Computed values

crystal	system	theory	remark	quadrupole coupling C_Q of ⁷¹Ga [MHz]
amorphous InGaZnO4	Ga atom (bonded to 4 O; 3.84 Å from the defect) at an O vacancy (charge +2; the missing O was bonded to 2 Ga and 1 Zn; nearest metals Zn at 1.9 Å, Ga at 2.1 Å, Ga at 2.7 Å, In at 3.6 Å and Ga at 3.8 Å)	HSE06 on r²SCAN geometries	such values missed their lab check; a learned potential made the glass; includes a lasting rearrangement of the glass	13.6